- α-In2Se3 homobilayer (both tetrahedrally coordinated sides at the outer surfaces) switching from AbBcA BaCcB to AbBcA CbAaC by interlayer sliding, εxx = εyy = -4%, atomic planes listed from the bottom, A/B/C for anions and a/b/c for cations: r²SCAN+rVV10 (remark: not checked against measurements; a layer's own planes slip at some shifts, so it may keep its form only by symmetry; a change to the β form may be easier than sliding) sliding barrier 16.69 meV per unit cell, sliding barrier per area 1.289 meV/Å²